DFT results

compound	space group	case	theory	remark	result
am-SiO2 with a surface OH concentration of 4.1 per nm²	-	N atom (in C5H9N2, which has no bond to the surface; bonded to 3 C; one of 2 alike) of reacted 1,3-dimethylimidazol-2-ylidene (turned into C5H9N2 (with H from the slab, with no bond to the surface)), coverage 0.69 per nm²	PBEsol ΔSCF on r²SCAN+rVV10 geometries	not checked against measurements; one small patch, and a learned potential made the glass; the surface is metastable, as it has a lower form; other products may be lower	core-level N 1s binding-energy shift (relative to N bonded to 3 C in gaseous IMe) 1.73 eV
InGaZnO4	P2/m	Hf on In's site next to interstitial O, Ga and Zn ordered in rows, charge 0, spin 1/2, on the In site with 6 O at a mean 2.19 Å, about Cs symmetry, nucleus: In with 6 O at 2.13 to 2.28 Å, 3.04 Å from the atom with the most spin, mean of 2 alike	r²SCAN on HSE06 geometries	this charge is never the stable one	C_Q(¹¹⁵In) -184 MHz; local spin population from Voronoi analysis -0.001 electrons